Calculated properties

[PET-MAD-S 1.6 (machine-learned potential)] BaZrSb6 (C2/m), +2.4% biaxial strain in the (001) plane: V/N = 33 Å3/atom